[r2SCAN] Ni16Pt15AuGe7Si24B in #1: bulk modulus = 173 GPa
[r²SCAN+rVV10] Sr5Bi2Te2 in Cmcm: bulk modulus = 29 GPa
[r2SCAN] Cs2Zn3Te2S2 in #46: bulk modulus = 24 GPa
[r2SCAN] TiAu2 in #139, without spin polarization: bulk modulus = 169 GPa